Simulation summary

[ωB97M-V//ωB97X-D3(BJ)] dissociative attachment process e + GaCl(OH2) → Cl⁻ + Ga(OH2) in the gas phase (remark: not checked against measurements): reaction threshold energy from thermochemistry at 0 K = 1.29 eV
[r2SCAN+rVV10//rev-vdW-DF2] the reaction N2* → 2 N* on Ni(111) (remark: the same calculation in rev-vdW-DF2 missed its lab check): forward barrier Ea,fwd, referenced to the adsorbed reactant = 2.10 eV, saddle-point energy with respect to the gaseous reactant = 1.51 eV
[r²SCAN] non-crystalline In–Ga–Zn oxide with [In]:[Ga]:[Zn] = 3:1:2, O atom (bonded to 1 In, 1 Ga and 1 Zn at 1.83 to 2.08 Å), defect-free, quenched sample 7 (remark: such values missed their lab check; a learned potential made the glass): electric quadrupole coupling constant C_Q of the O-17 nucleus = 5.05 MHz, ηQ = 0.09
[LAK with a full core hole on r2SCAN geometries] non-crystalline In–Ga–Zn oxide with [In]:[Ga]:[Zn] = 5:1:3, hydroxyl's O at interstitial H (charge +1) (remark: such values missed their lab check; a learned potential made the glass; some sites aren't minima in HSE06; some sites include a lasting rearrangement of the glass): onset energy E_onset of the O K absorption edge at 0.25 Mb (average of 16 site values, 1 eV broadening, calibrated against the measured ZnO peak) = 533.31 eV, oxygen K-edge X-ray absorption threshold, lowest of 16 sites, taken where the cross section reaches 0.25 Mb with 1 eV broadening and calibration against the measured peak of ZnO = 532.74 eV, O K-edge onset (σ = 0.25 Mb, 1 eV broadening, calibrated to expt. ZnO peak, max. of 16 sites) = 533.94 eV, O K-edge NEXAFS onset scatter (1σ, N = 16 sites) = 0.42 eV, mean O K-edge onset energy of the 6 sites coordinated by 2 In and 1 Zn (at a cross section of 0.25 Mb, 1 eV broadening, aligned to the experimental ZnO peak) = 533.23 eV, site-averaged O K-edge XANES onset energy (5 sites with 3 In nearest neighbors, 0.25 Mb cross-section criterion, 1 eV broadening, energy scale aligned with the measured ZnO peak) = 533.10 eV
[ωB97M-V//ωB97X-D3(BJ)] the gas-phase dissociative electron attachment e⁻ + CI3 → CI2 + I⁻ (remark: not checked against measurements): reaction threshold energy from thermochemistry at 0 K = -1.05 eV
[transition-state theory on optB88-vdW//r2SCAN+rVV10] hydroxylated m-ZrO2(-111) with 4.5 bridging OH/nm², reaction [C4H8O]H* + MoO2Cl2 → [C4H8O]MoO2Cl* + HCl at a full inhibitor layer of butanal (bound by butanal + H* → C4H9O*; 3.0 per nm²), 1.33 nm² cell, gas at 10 Pa (remark: not checked against measurements; with estimated vibrations): Arrhenius activation energy of the reaction from the adsorbed state at 400 °C = 0.28 eV, lg(k/s⁻¹) for the reaction starting from the adsorbed state, 400 °C = 11.1, log10 of the back-reaction rate constant in s⁻¹ at 400 °C = 8.3, log10 of the reactive sticking probability at 400 °C = 0.0
[scalar-relativistic r2SCAN] an isolated pair of neutral B and Hf atoms, lowest electronic state found, classical scattering by the repulsive part of the potential, Hf striking B at rest, by laboratory energy (remark: not checked against measurements): stopping cross section due to elastic nuclear collisions at 1751 eV = 466 eV Å², stopping cross section due to elastic nuclear collisions at 5253 eV = 820 eV Å², stopping cross section due to elastic nuclear collisions at 17512 eV = 1310 eV Å², stopping cross section due to elastic nuclear collisions at 52535 eV = 1800 eV Å²
[ωB97M-V//r2SCAN+rVV10] a-HfO2 (6.7 OH/nm²), reaction O-H* + HfCp(NMe2)3 → O-Hf(C5H5)(NMe2)2* + HNMe2 (HfCp(NMe2)3 = (cyclopentadienyl)tris(dimethylamido)hafnium) at a full inhibitor layer of pyrrole (bound by pyrrole + OH* → C4H4N* + H2O; 3.3 per nm²), 1.19 nm² cell (remark: not checked against measurements; a surface atom is drawn up, over an unknown barrier; one patch of a glass that a learned potential made; other bonds change too): E(adsorbed products) − E(separated reactants) = -0.29 eV, reaction energy from the separated reactants to the separated products = -0.14 eV
[r²SCAN] wurtzite GaN alloyed with Be at 4.17% of the metal sites and O at 4.17% of the non-metal sites, stress-free, one quasi-random Ga46Be2N46O2 cell, single domain (remark: not checked against measurements): C11 = 341 GPa, C12 = 121 GPa, C13 = 90 GPa, C33 = 394 GPa, C44 = 95 GPa
[rev-vdW-DF2 on r2SCAN+rVV10 geometries] single Al atom on freestanding 1T-PtS2 monolayer with two S vacancies at nearest sites on opposite faces (remark: the same calculation in r2SCAN+rVV10 missed its lab check; the empty opening is metastable; a lower state that displaces an atom of the sheet isn't counted): E_bind at the most favourable binding site, free-atom reference, positive when bound = 4.77 eV, energy relative to an adatom on the pristine sheet at its deepest site = -3.04 eV
[PBEsol] orthorhombic Hf0.5Zr0.5O2 (space group Pbca, antipolar), clamped to the polar phase's (001) plane at 0% biaxial strain, in its own lowest orientation, one quasi-random Hf16Zr16O64 cell (remark: not checked against measurements): ΔE relative to the polar Pca2_1 film = -13.2 meV per formula unit
[HSE06 on r2SCAN+rVV10 geometries] monoclinic (P21/c) HfO2 with La on 3.12% of cation sites and F on 1.56% of anion sites, stress-free, one quasi-random Hf31LaO63F cell (remark: not checked against measurements): calculated electronic band gap (counting any defect levels) = 5.72 eV